[HSE] Li2Tl2SiS4 (C222): calculated band gap = 2.80 eV